Calculated properties

Within r²SCAN, Cs2Ti2O5 (C2/m, monoclinic) is found to have a mean Bader charge on cesium atoms of 0.85 e, a mean Bader charge on titanium atoms of 2.24 e and a mean Bader charge on oxygen atoms of -1.24 e.